Mg3RuSc2 (space group P4/mmm); LAK; near-Fermi-level density of states (DOS, window half-width ≈ 0.2 eV): 0.392 states/eV per atom
HfW (space group P4/nmm); SG4; near-Fermi-level density of states (DOS, window half-width ≈ 0.2 eV): 1.276 states/eV per atom; average Fermi velocity: 3.336 10⁵ m/s
CrRh4 (space group I4/m), +1% uniaxial strain along [100]; GGA-PBEsol; near-Fermi-level density of states (DOS, window half-width ≈ 0.2 eV): 1.135 states/eV per atom; spin polarisation near the Fermi level: 10.18 %; maximum local spin moment: 1.579 μ_B; strain energy per atom: 1.371 meV/atom; tension-positive uniaxial stress: 3.317 GPa
ZrTi2Se6 (space group P-3m1); rVV10; near-Fermi-level density of states (DOS, window half-width ≈ 0.2 eV): 0.279 states/eV per atom
CoLa2MnSi6 (space group Amm2); GGA-PBEsol; near-Fermi-level density of states (DOS, window half-width ≈ 0.2 eV): 0.431 states/eV per atom
TiAuIn2 (space group P4/mmm); BLYP; near-Fermi-level density of states (DOS, window half-width ≈ 0.2 eV): 0.626 states/eV per atom; average Fermi velocity: 3.871 10⁵ m/s
B19 PtV; HISS+SOC; near-Fermi-level density of states (DOS, window half-width ≈ 0.2 eV): 0.620 states/eV per atom; average Fermi velocity: 3.901 10⁵ m/s
TaRu2Ge (space group Fm-3m); rev-vdW-DF2; near-Fermi-level density of states (DOS, window half-width ≈ 0.2 eV): 1.411 states/eV per atom; average Fermi velocity: 1.957 10⁵ m/s
CSi3 (space group P-4m2), +0.8% biaxial strain in the (001) plane; vdW-DF3-opt2; near-Fermi-level density of states (DOS, window half-width ≈ 0.2 eV): 0.102 states/eV per atom; strain energy per atom: 1.190 meV/atom; average in-plane stress (σ_xx + σ_yy)/2 (tensile > 0): 1.735 GPa
Fe2Ga2S5 (space group P-3m1), +1.2% uniaxial strain along [11-20]; rVV10 (remark: not the ground state); near-Fermi-level density of states (DOS, window half-width ≈ 0.2 eV): 0.732 states/eV per atom; spin polarisation near the Fermi level: -57.17 %; maximum local spin moment: 3.173 μ_B; strain energy per atom: 0.351 meV/atom; tension-positive uniaxial stress: 0.569 GPa
Al3CuPd2 (space group P4/mmm); WC; near-Fermi-level density of states (DOS, window half-width ≈ 0.2 eV): 0.275 states/eV per atom
As2SiZn (space group R3m); PBEsol+D3(BJ); near-Fermi-level density of states (DOS, window half-width ≈ 0.2 eV): 0.148 states/eV per atom
Al2B3N3P2 (space group R3m); GGA-PBEsol; near-Fermi-level density of states (DOS, window half-width ≈ 0.2 eV): 0.115 states/eV per atom
WC-type TaC (space group P-6m2), +1.12% shear strain between [11-20] and [1-100]; MGGAC; near-Fermi-level density of states (DOS, window half-width ≈ 0.2 eV): 0.793 states/eV per atom; average Fermi velocity: 3.722 10⁵ m/s
GeTiV (space group P4/nmm); SG4; near-Fermi-level density of states (DOS, window half-width ≈ 0.2 eV): 0.542 states/eV per atom
Ba2O6RuSr (space group I4/m), -1% biaxial strain in the (001) plane; GGA-PBEsol (remark: not the ground state); near-Fermi-level density of states (DOS, window half-width ≈ 0.2 eV): 0.520 states/eV per atom; spin polarisation near the Fermi level: 89.61 %; maximum local spin moment: 1.045 μ_B; strain energy per atom: 1.708 meV/atom; average in-plane stress (σ_xx + σ_yy)/2 (tensile > 0): -1.960 GPa